First-principles data

| Compound | Symmetry | Functional | Result |
|---|---|---|---|
| RbLi2YCl6 | R-3 | r2SCAN+D3(BJ)-ATM | average volume per atom 29 Å³/atom |
| Ti3RuCN3 | R3m | r2SCAN | heat of formation -1.3 eV/atom |